## N2NbV in P-6, No. 174, under biaxial strain of +3% in the (0001) plane
revPBE results
computed VBM–CBM gap: 0.00 eV